Simulation summary

DFT-HSE06 run on Ti5SiCN3 (#44) finished: density of states within about 0.4 eV of the Fermi energy = 0.343 states/eV per atom
BEEF-vdW run on CaCrNiAs2 (#119), Cu substitutional on Cr (Cu_Cr), 1 in 5 finished: density of states within about 0.4 eV of the Fermi energy = 0.557 states/eV per atom, spin polarisation in the vicinity of the Fermi level = 23.93 %, cell spin magnetic moment = 5.793 Bohr magnetons, largest on-site spin moment = 1.949 Bohr magnetons